At the DFT-HSE06 level, In_Al point defect close to the interface of amorphous Al2O3 on amorphous InGa3Zn2O8 (at a depth of 0.1 Å in amorphous InGa3Zn2O8 from interface 1, 5-fold coordinated by O) (remark: one site in one model; shallow levels aren't counted) shows a stable charge state across the a-InGa3Zn2O8 band gap of 0.00 e.